{"compound": "ErTiGe", "space_group": "P4/nmm", "method": "PBEsol+DMFT", "largest lasting moment of a d shell in the paramagnet [μB]": 0.323, "largest instantaneous moment of a d shell [μB]": 1.660, "mass enhancement of the quasiparticles": 1.222}
{"compound": "V₂TiMoO₈", "space_group": "#35", "system": "(010) surface, 9.9 Å thick", "method": "DFT (r2SCAN)", "work function [eV]": 5.04}
{"compound": "Mg₂RhAu", "space_group": "#225", "system": "substitutional manganese on the rhodium site, site fraction 1/8", "method": "DFT-PBEsol", "substitution energy [eV]": 1.74}
{"compound": "LiFeAs₂O₇", "space_group": "#5", "system": "substitutional silicon on the arsenic site, site fraction 1/6", "method": "DD-r²SCANH", "remark": "doubtful", "theoretical widest gap near the Fermi level [eV]": 1.942}
{"compound": "Mg₄Sc₃TiRh₄Pt₄", "space_group": "#111", "method": "hybrid DFT (HSE06)", "density of states within about 0.4 eV of the Fermi level [states/eV per atom]": 0.324}
{"compound": "Sc₃Pt₂Ga₃", "space_group": "#189", "system": "(101̄0) surface, 12.2 Å thick", "method": "DFT (r2SCAN)", "density of states within about 0.2 eV of the Fermi level [states/eV per atom]": 0.486}
{"compound": "ZrPtGa", "space_group": "P-62m", "method": "PET-MAD-S 1.6 (machine-learned potential)", "energy of formation [eV/atom]": -1.08}
{"compound": "Ba₂Pt₆SnGe", "space_group": "#12", "system": "neutral interstitial platinum, relative to the pure elements, supercell of 30 atoms", "method": "PET-OMAD-S (machine-learned potential)", "defect formation energy [eV]": 0.35}
{"compound": "Rb₂MgHF₃", "space_group": "#71", "system": "(100) surface, 8.1 Å thick", "method": "HISS+SOC", "electron affinity [eV]": 0.55}
{"compound": "Zr₂MoB₆", "space_group": "#191", "system": "(101̄0) surface, 18.6 Å thick", "method": "SG4", "density of states within about 0.2 eV of the Fermi level [states/eV per atom]": 0.425}
{"compound": "CoAg", "space_group": "#164", "system": "substitutional gold on the silver site (site 3 of 3), with 16.7% gold", "method": "DFT (LDA)", "density of states within about 0.4 eV of the Fermi level [states/eV per atom]": 0.872, "spin polarisation near the Fermi level [%]": -54.37, "net spin moment of the cell [μB]": 9.431, "largest spin moment on one atom [μB]": 1.635}
{"compound": "MgPt₆Pd", "space_group": "#225", "system": "substitutional aluminum on the magnesium site, site fraction 1/4", "method": "r²SCAN+SOC", "substitution energy [eV]": -0.13}
{"compound": "LiCa₂TcH₆", "space_group": "#225", "method": "hybrid DFT (HSE06)", "lattice constant a [Å]": 7.291}
{"compound": "Cd₃HgSe₄", "space_group": "#31", "system": "(010) surface, 14.9 Å thick", "method": "DFT (LDA)", "electron affinity [eV]": 4.97}
{"compound": "Zr4SnC2Sb", "space_group": "P-6m2", "method": "DFT-PBEsol", "lowest optical phonon at the zone centre (negative if imaginary) [cm⁻¹]": 72.12}
{"compound": "monoclinic aluminum niobate", "system": "substitutional zirconium on the aluminum site, site fraction 1/6", "method": "DFT (r2SCAN)", "lattice constant a [Å]": 12.25, "lattice constant b [Å]": 3.806, "lattice constant c [Å]": 6.579, "mean distance from the doped site to its 6 nearest neighbours [Å]": 2.080, "change in volume per atom [%]": 3.654}
{"compound": "Pd₈SbTe₂", "space_group": "#12", "method": "PET-OMat-S (machine-learned potential)", "bulk modulus [GPa]": 119}
{"compound": "Cs2Sr2AsBi", "space_group": "P4mm", "system": "Te substituting for Bi, 1 in 4", "method": "DFT-PBEsol", "theoretical widest gap near the Fermi level [eV]": 0.844, "theoretical gap between filled and empty levels [eV]": 0.000}
{"compound": "Ga₃Al₂N₃As₂", "space_group": "#8", "method": "DFT-PBEsol", "volume [Å³/atom]": 14.8}
{"compound": "Fe₃NiB₄", "space_group": "#44", "method": "DFT (r2SCAN)", "net moment [μB/atom]": 0.51}
{"compound": "chalcopyrite silver aluminum sulfide", "space_group": "#122", "system": "substitutional ruthenium on the silver site, site fraction 1/10", "method": "DFT (r2SCAN)", "net spin moment of the cell [μB]": 3, "largest spin moment on one atom [μB]": 2.130}
{"compound": "RaO (radium oxide)", "space_group": "#194", "system": "(112̄0) surface, 7.8 Å thick", "method": "hybrid DFT (HSE06)", "electron affinity [eV]": 0.75}
{"compound": "Zn₇Se₆Te", "space_group": "#44", "system": "neutral zinc vacancy (site 3 of 4), relative to the pure elements, supercell of 28 atoms", "method": "PET-OMat-S+D3(BJ) (machine-learned potential)", "defect formation energy [eV]": 2.21}
{"compound": "Mg₂ScCu", "space_group": "#139", "system": "(100) surface, 11.1 Å thick", "method": "DFT (r2SCAN)", "work function [eV]": 3.52}